Si(100)-2×1 saturated with one OH and one H per dimer (OH groups aligned on one side of the row), band of the antisymmetric C-H stretch of CH3 bonded to C (6 modes per cell) at the reacting site after the step O-H* + Hf(NEtMe)4 → O-Hf(NEtMe)3* + HNEtMe, computational cell 1.2 nm² in area
functional: rev-vdW-DF2
remark: the product may have lower forms
intensity-weighted mean harmonic frequency: 3005 cm-1